DFT results

Within r2SCAN+rVV10, the reaction SiH2(g) + H* → SiH3* (insertion in a surface bond) at a surface Si atom on hydrogen-passivated silicon (001) 2×1 surface at −1.5% strain parallel to the surface (cell cross-section 2.29 nm² parallel to the surface) (remark: not checked against measurements; no saddle was found) is found to have an activation barrier relative to the start of the reaction pathway of 0.00 eV.
The reaction O-H* + PH2(tBu) → O-PH(tBu)* + H2 (PH2(tBu) = (tert-butyl)phosphine) on methylated amorphous SiO2 (a model of SiOCH), with 2.8 Si-CH3 and 1.4 OH per nm² (1.45 nm² cell) was studied in optB88-vdW//r2SCAN+rVV10 (remark: r2SCAN+rVV10 missed its lab check on barriers; one patch of a glass that a learned potential made; the slab may have a lower form), where its surface reaction barrier starting from the adsorbed state equals 2.76 eV and its ETS relative to the separated reactants equals 1.94 eV.